{"compound": "tetragonal LaAlTe3 (100) surface", "space_group": "I-4m2", "system": "slab thickness = 8.8 Å", "method": "PBE+D3(BJ)", "remark": "doubtful: it includes the strain energy of another functional's geometry", "surface formation energy [J m-2]": 0.5}
{"compound": "InAl2As3", "space_group": "I-4m2", "system": "(100) surface, 8.2 Å film", "method": "revPBE", "remark": "doubtful: it includes the strain energy of another functional's geometry", "surface formation energy [J m-2]": 0.5}
{"compound": "In2CO", "space_group": "P-6m2", "system": "(11-20) surface, 5.8 Å film", "method": "PBEsol", "surface formation energy [J m-2]": 0.9}
{"compound": "marcasite-type CuSe2 (100) surface", "system": "slab thickness = 7.4 Å", "method": "PET-OMat-S (machine-learned potential)", "surface formation energy [J m-2]": 0.4}